{"compound": "MnNiZnGa", "space_group": "F-43m", "method": "r²SCAN", "unscreened plasma energy of free electrons [eV]": 6.37, "lowest plasmon [eV]": 15.18, "plasmonic quality −ε1/ε2 at 633 nm": 0.05, "sunlight absorbed by an opaque piece [%]": 43, "daylight through a 10 nm film [%]": 43, "mean interband ε2 from 800 to 2500 nm": 9.6}
{"compound": "GdMn12", "space_group": "Imm2", "method": "r²SCAN", "net magnetic moment [μB/atom]": 0.0}
{"compound": "ZrSb4O12", "space_group": "I4/mmm", "method": "r²SCAN", "formation energy [eV/atom]": -1.8}
{"compound": "K2MgHfSe4", "space_group": "P2/m", "method": "r2SCAN+rVV10 shifted to the HSE06 gap", "refractive index at long wavelengths": 2.43, "electronic permittivity": 5.93, "refractive index at 589 nm": 2.54, "birefringence at long wavelengths": 0.221, "birefringence at 589 nm": 0.276, "onset of direct absorption at 1 per μm [eV]": 1.83}
{"compound": "Ba2PdAuIn4", "space_group": "Amm2", "method": "r²SCAN", "interband ε2 (3 eV)": 12, "interband ε2 (5 eV)": 4.2}
{"compound": "Sr6Cu(CN2)2N3", "space_group": "P2_1/c", "method": "r²SCAN", "r2SCAN gap without the coupling [eV]": 1.50}
{"compound": "Cu3AgAu4", "space_group": "Pmma", "method": "r²SCAN", "states at the Fermi level [per eV per atom]": 0.26}
{"compound": "Fr2Se2O5", "space_group": "Cm", "method": "HSE", "calculated band gap [eV]": 4.9}
{"compound": "Pd6GeBi", "space_group": "P4/mmm", "method": "r²SCAN", "colour CIELAB (L*)": 85, "colour CIELAB (a*)": 0.00, "colour CIELAB (b*)": 1, "colour CIELAB (C*)": 1}
{"compound": "FrLi2As", "space_group": "Pmmn", "method": "r2SCAN+rVV10", "nearest neighbours (Li–As) [Å]": 2.61, "nearest neighbours (Fr–Li) [Å]": 3.56}
{"compound": "antimony arsenide", "space_group": "R-3m", "method": "r2SCAN+rVV10", "permittivity at 633 nm (ε1)": 5.1, "permittivity at 633 nm (ε2)": 34}
{"compound": "YV6Sn4", "space_group": "R-3m", "method": "r²SCAN", "states at the Fermi level [per eV per atom]": 0.42}
{"compound": "CH6N5NaO3", "space_group": "C2/c", "method": "r2SCAN+rVV10", "mean Bader basin volume (Na) [Å³]": 8.3, "mean Bader basin volume (C) [Å³]": 5.5, "mean Bader basin volume (O) [Å³]": 17.8, "mean Bader basin volume (N) [Å³]": 13.4, "mean Bader basin volume (H) [Å³]": 2.3}
{"compound": "CsNaRu2O8", "space_group": "C2/m", "method": "HSE", "calculated least direct gap [eV]": 1.59}
{"compound": "ZnAlSn2As4", "space_group": "I-42m", "method": "r2SCAN+rVV10", "colour CIELAB (L*)": 64, "colour CIELAB (a*)": -5, "colour CIELAB (b*)": -5, "colour CIELAB (C*)": 7}
{"compound": "ZrWCr", "space_group": "Imma", "method": "r²SCAN", "volume [Å³/atom]": 17}
{"compound": "PdPt4Zn2", "space_group": "R-3m", "method": "r²SCAN", "formation energy [eV/atom]": -0.3}
{"compound": "TlPb2AcBr8", "space_group": "P2/m", "method": "r2SCAN+rVV10", "electrons per atom (filled shells, Tl 6s)": 2.0, "band centre from the valence band top (filled shells, Tl 6s) [eV]": -3.24, "electrons per atom (filled shells, Tl 6p)": 0.8, "electrons per atom (filled shells, Pb 6s)": 2.0, "band centre from the valence band top (filled shells, Pb 6s) [eV]": -6.71, "electrons per atom (filled shells, Pb 6p)": 1.3}
{"compound": "CsKMnI4", "space_group": "P2_1/m", "method": "r2SCAN+U+rVV10", "quadrupole coupling size (K) [MHz]": 1.14, "highest NQR line (K) [MHz]": 0.612, "field gradient Vzz (Mn) [×10²¹ V/m²]": 0.67, "field gradient's asymmetry (Mn)": 0.40, "quadrupole coupling size (Mn) [MHz]": 5.32, "highest NQR line (Mn) [MHz]": 1.55}
{"compound": "Sr3Rh4Bi4", "space_group": "I-43m", "method": "r2SCAN+rVV10", "remark": "metallic, and in good metals electrons carry most of the heat", "bulk over shear modulus": 3.54, "longitudinal sound speed [km/s]": 3.54, "transverse sound speed [km/s]": 1.60, "mean sound speed [km/s]": 1.81, "Debye temperature [K]": 182, "minimum lattice thermal conductivity [W/(m K)]": 0.43}
{"compound": "MnNi3Ga", "space_group": "C2/c", "method": "r²SCAN", "remark": "metallic, and in good metals electrons carry most of the heat", "bulk over shear modulus": 2.88, "longitudinal sound speed [km/s]": 5.44, "transverse sound speed [km/s]": 2.65, "mean sound speed [km/s]": 2.98, "Debye temperature [K]": 392, "minimum lattice thermal conductivity [W/(m K)]": 1.2}
{"compound": "C22H18Ag4N4O8", "space_group": "P-1", "method": "HSE", "calculated band gap [eV]": 3.1}
{"compound": "YPtGe", "space_group": "Imm2", "method": "r²SCAN", "formation energy [eV/atom]": -1.2}
{"compound": "Ag6Au5Zn", "space_group": "C2/m", "method": "r²SCAN", "nearest neighbours (Au–Au) [Å]": 2.79, "nearest neighbours (Au–Zn) [Å]": 2.81, "nearest neighbours (Ag–Ag) [Å]": 2.84, "nearest neighbours (Ag–Au) [Å]": 2.87}